## hexagonal TaAu<sub>2</sub> intermetallic (space group P6/mmm)
DFT (PBEsol) results
volume per atom: 16.8 Å^3/atom

## hcp Rh (space group P63/mmc), at 4 GPa
DFT-LDA results
remark: doubtful
mean carrier speed at the Fermi energy: 4.107 10⁵ m/s

## tetragonal hafnium copper silicide (HfCuSi<sub>2</sub>) (space group P4/nmm), ε<sub>biax</sub> = +2.4% in the (001) plane
HSE06 hybrid DFT results
volume per atom: 15.6 Å^3/atom

## rhombohedral rubidium chromium sulfide (RbCrS<sub>2</sub>) (space group R3m), +2% biaxial (10-10) strain at constant perpendicular cell length
HSE06 hybrid DFT results
magnetization M: 0.75 μB/atom